{"formula": "AlN", "sg": "Fm-3m", "case": "+0.5% biaxial strain in the (001) plane", "experiment": "unstrained AlN (P63mc): density = 3.3 g/cm³ (ceramic, AlN > 97%)", "xc": "DFT-r2SCAN", "volumetric mass density [g/cc]": 4.122, "mean NN distance [angstrom]": 2.009, "distance from nitrogen to the closest atom in its first coordination shell [angstrom]": 2.009, "longest center-to-vertex distance in the N coordination polyhedron [angstrom]": 2.027, "ε⊥ (normal to the (001) plane) [%]": -0.372}
{"formula": "Y3BiO2S4", "sg": "Cm", "xc": "DFT-r2SCAN", "volumetric mass density [g/cc]": 5.295, "mean NN distance [angstrom]": 2.458, "lattice constant a [angstrom]": 12.51, "b [angstrom]": 5.614, "c-axis lattice parameter [angstrom]": 6.675, "conventional-cell β [deg]": 121.7}
{"formula": "ordered KBr0.5I0.5", "sg": "R-3m", "xc": "DFT-HSE06", "volumetric mass density [g/cc]": 2.874, "mean NN distance [angstrom]": 3.416, "lattice constant a [angstrom]": 4.875, "c-axis lattice parameter [angstrom]": 24.00, "average distance from the K site to its 6 nearest neighbors [angstrom]": 3.454}
{"formula": "TaZrC", "sg": "P3m1", "xc": "DFT-r2SCAN", "volumetric mass density [g/cc]": 10.28, "mean NN distance [angstrom]": 2.232, "lattice constant a [angstrom]": 3.199, "c-axis lattice parameter [angstrom]": 5.180, "average distance from the Ta site to its 3 nearest neighbors [angstrom]": 2.192}
{"formula": "Ta4SiCN2", "sg": "Pmm2", "xc": "DFT-PBEsol", "volumetric mass density [g/cc]": 13.42, "mean NN distance [angstrom]": 2.269, "lattice constant a [angstrom]": 2.950, "b [angstrom]": 6.157, "c-axis lattice parameter [angstrom]": 5.395, "average distance from the Ta site to its 6 nearest neighbors [angstrom]": 2.336}
{"formula": "ordered LuInSe2.5S0.5", "sg": "Cm", "xc": "rVV10", "volumetric mass density [g/cc]": 5.923, "mean NN distance [angstrom]": 2.660, "lattice constant a [angstrom]": 20.51, "b [angstrom]": 4.118, "c-axis lattice parameter [angstrom]": 7.125, "conventional-cell β [deg]": 110.3}
{"formula": "Pb2Hg2SeTe3", "sg": "R-3m", "xc": "DFT-r2SCAN", "volumetric mass density [g/cc]": 8.807, "mean NN distance [angstrom]": 3.081, "lattice constant a [angstrom]": 4.402, "c-axis lattice parameter [angstrom]": 43.05, "average distance from the Hg site to its 6 nearest neighbors [angstrom]": 3.018}
{"formula": "Li2LaBiTe4", "sg": "P2/m", "xc": "DFT-r2SCAN", "volumetric mass density [g/cc]": 5.836, "mean NN distance [angstrom]": 3.096, "lattice constant a [angstrom]": 7.578, "b [angstrom]": 4.490, "c-axis lattice parameter [angstrom]": 7.754, "conventional-cell β [deg]": 109.9}
{"formula": "ordered PbSe0.5S0.25Te0.25", "sg": "Cmmm", "xc": "DFT-HSE06", "volumetric mass density [g/cc]": 7.967, "mean NN distance [angstrom]": 3.052, "lattice constant a [angstrom]": 8.776, "b [angstrom]": 12.41, "c-axis lattice parameter [angstrom]": 4.388, "mean separation ⟨d⟩ between selenium and its 6 closest neighbors [angstrom]": 3.105}
{"formula": "TiVIr2O8", "sg": "Immm", "xc": "DFT-r2SCAN", "volumetric mass density [g/cc]": 8.121, "mean NN distance [angstrom]": 1.945, "lattice constant a [angstrom]": 6.094, "b [angstrom]": 6.398, "c-axis lattice parameter [angstrom]": 6.411, "average distance from the Ti site to its 6 nearest neighbors [angstrom]": 1.967}
{"formula": "Ba3Ta2O8", "sg": "R-3m", "xc": "DFT-r2SCAN", "volumetric mass density [g/cc]": 6.589, "mean NN distance [angstrom]": 2.031, "lattice constant a [angstrom]": 6.074, "c-axis lattice parameter [angstrom]": 21.34, "mean separation ⟨d⟩ between tantalum and its 4 closest neighbors [angstrom]": 1.850}
{"formula": "Ti3Ni2Zn3", "sg": "P-62m", "xc": "DFT-r2SCAN", "volumetric mass density [g/cc]": 6.657, "mean NN distance [angstrom]": 2.532, "lattice constant a [angstrom]": 6.588, "c-axis lattice parameter [angstrom]": 3.034, "average distance from the Zn site to its 12 nearest neighbors [angstrom]": 2.784}
{"formula": "GaAl2As2Bi", "sg": "I-4m2", "xc": "DFT-r2SCAN", "volumetric mass density [g/cc]": 5.207, "mean NN distance [angstrom]": 2.524, "lattice constant a [angstrom]": 4.165, "c-axis lattice parameter [angstrom]": 17.74, "average distance from the Bi site to its 4 nearest neighbors [angstrom]": 2.679}
{"formula": "Sc2BiSb5S12", "sg": "P1", "xc": "DFT-r2SCAN", "volumetric mass density [g/cc]": 4.056, "mean NN distance [angstrom]": 2.490, "lattice constant a [angstrom]": 8.106, "b [angstrom]": 8.169, "c-axis lattice parameter [angstrom]": 8.178, "mean separation ⟨d⟩ between bismuth and its 6 closest neighbors [angstrom]": 2.888}
{"formula": "Sr5MgN2Sb2", "sg": "I4/mmm", "xc": "DFT-r2SCAN", "volumetric mass density [g/cc]": 4.696, "mean NN distance [angstrom]": 2.657, "lattice constant a [angstrom]": 7.425, "c-axis lattice parameter [angstrom]": 9.416, "mean separation ⟨d⟩ between strontium and its 2 closest neighbors [angstrom]": 2.622, "mean separation ⟨d⟩ between magnesium and its 2 closest neighbors [angstrom]": 2.137}
{"formula": "YInW2O8", "sg": "P-3m1", "xc": "DFT-HSE06", "volumetric mass density [g/cc]": 4.836, "mean NN distance [angstrom]": 1.915, "lattice constant a [angstrom]": 6.017, "c-axis lattice parameter [angstrom]": 7.659, "average distance from the Y site to its 6 nearest neighbors [angstrom]": 2.241}
{"formula": "BeCd2Hg3Te6", "sg": "P3m1", "xc": "DFT-r2SCAN", "volumetric mass density [g/cc]": 6.665, "mean NN distance [angstrom]": 2.741, "lattice constant a [angstrom]": 4.538, "c-axis lattice parameter [angstrom]": 22.37, "average distance from the Be site to its 4 nearest neighbors [angstrom]": 2.628}
{"formula": "BaCd2Sb", "sg": "P4mm", "xc": "DFT-r2SCAN", "volumetric mass density [g/cc]": 6.080, "mean NN distance [angstrom]": 3.140, "lattice constant a [angstrom]": 4.464, "c-axis lattice parameter [angstrom]": 6.633, "average distance from the Cd site to its 6 nearest neighbors [angstrom]": 3.115}
{"formula": "SnSi4", "sg": "C2/m", "xc": "DFT-r2SCAN", "volumetric mass density [g/cc]": 3.381, "mean NN distance [angstrom]": 2.394, "lattice constant a [angstrom]": 13.29, "b [angstrom]": 3.997, "c-axis lattice parameter [angstrom]": 9.818, "conventional-cell β [deg]": 119.5}
{"formula": "BaSrMgB2S6", "sg": "Cm", "xc": "DFT-r2SCAN", "volumetric mass density [g/cc]": 3.189, "mean NN distance [angstrom]": 2.119, "lattice constant a [angstrom]": 11.30, "b [angstrom]": 6.404, "c-axis lattice parameter [angstrom]": 7.578, "conventional-cell β [deg]": 118.4}
{"formula": "TaSi4C5", "sg": "P3m1", "xc": "DFT-r2SCAN", "volumetric mass density [g/cc]": 5.267, "mean NN distance [angstrom]": 1.912, "lattice constant a [angstrom]": 3.137, "c-axis lattice parameter [angstrom]": 13.07, "average distance from the Ta site to its 4 nearest neighbors [angstrom]": 2.061}
{"formula": "Co2Zn2Ge", "sg": "P-3m1", "xc": "DFT-r2SCAN", "volumetric mass density [g/cc]": 8.042, "mean NN distance [angstrom]": 2.397, "lattice constant a [angstrom]": 3.935, "c-axis lattice parameter [angstrom]": 4.945, "average distance from the Zn site to its 11 nearest neighbors [angstrom]": 2.665}
{"formula": "Au2SnGeAs2", "sg": "P1", "xc": "DFT-r2SCAN", "volumetric mass density [g/cc]": 8.646, "mean NN distance [angstrom]": 2.512, "mean separation ⟨d⟩ between tin and its 4 closest neighbors [angstrom]": 2.640, "mean separation ⟨d⟩ between germanium and its 4 closest neighbors [angstrom]": 2.541}
{"formula": "ordered Hg0.25Zn0.75Te0.5S0.5", "sg": "Cm", "xc": "DFT-HSE06", "volumetric mass density [g/cc]": 5.782, "mean NN distance [angstrom]": 2.498, "lattice constant a [angstrom]": 15.47, "b [angstrom]": 4.156, "c-axis lattice parameter [angstrom]": 7.222, "conventional-cell β [deg]": 117.6}
{"formula": "Li3NbO4 (lithium orthoniobate)", "sg": "C2/m", "xc": "DFT-HSE06", "volumetric mass density [g/cc]": 3.971, "mean NN distance [angstrom]": 1.975, "lattice constant a [angstrom]": 9.853, "b [angstrom]": 3.042, "c-axis lattice parameter [angstrom]": 5.090, "conventional-cell β [deg]": 103.1}
{"formula": "Ca2Rh2Ag", "sg": "Immm", "xc": "DFT-r2SCAN", "volumetric mass density [g/cc]": 6.228, "mean NN distance [angstrom]": 2.707, "lattice constant a [angstrom]": 4.591, "b [angstrom]": 5.304, "c-axis lattice parameter [angstrom]": 8.626, "average distance from the Ag site to its 4 nearest neighbors [angstrom]": 2.694}
{"formula": "GaPbO3", "sg": "P-31m", "xc": "DFT-r2SCAN", "volumetric mass density [g/cc]": 6.798, "mean NN distance [angstrom]": 1.997, "lattice constant a [angstrom]": 5.201, "c-axis lattice parameter [angstrom]": 6.777, "average distance from the Ga site to its 6 nearest neighbors [angstrom]": 1.973}
{"formula": "ordered NaBeAs0.25P0.75", "sg": "I4mm", "xc": "DFT-r2SCAN", "volumetric mass density [g/cc]": 2.544, "mean NN distance [angstrom]": 2.471, "lattice constant a [angstrom]": 5.363, "c-axis lattice parameter [angstrom]": 13.43, "mean separation ⟨d⟩ between phosphorus and its 4 closest neighbors [angstrom]": 2.261, "mean separation ⟨d⟩ between arsenic and its 4 closest neighbors [angstrom]": 2.350}
{"formula": "RhNiCu", "sg": "P4mm", "xc": "DFT-r2SCAN", "volumetric mass density [g/cc]": 10.29, "mean NN distance [angstrom]": 2.525, "lattice constant a [angstrom]": 2.612, "c-axis lattice parameter [angstrom]": 10.64, "average distance from the Rh site to its 12 nearest neighbors [angstrom]": 2.611}
{"formula": "ScLa", "sg": "P-3m1", "xc": "DFT-r2SCAN", "volumetric mass density [g/cc]": 4.963, "mean NN distance [angstrom]": 3.334, "lattice constant a [angstrom]": 3.517, "c-axis lattice parameter [angstrom]": 11.49, "average distance from the Sc site to its 12 nearest neighbors [angstrom]": 3.425}
{"formula": "TaAs", "sg": "P-62m", "xc": "DFT-r2SCAN", "volumetric mass density [g/cc]": 10.68, "mean NN distance [angstrom]": 2.521, "lattice constant a [angstrom]": 6.465, "c-axis lattice parameter [angstrom]": 3.298, "average distance from the As site to its 5 nearest neighbors [angstrom]": 2.577}
{"formula": "ordered Zr1.5Ti0.5ZnN", "sg": "Pm", "xc": "DFT-r2SCAN", "volumetric mass density [g/cc]": 6.564, "mean NN distance [angstrom]": 2.307, "lattice constant a [angstrom]": 5.523, "b [angstrom]": 3.247, "c-axis lattice parameter [angstrom]": 7.088, "conventional-cell β [deg]": 107.1}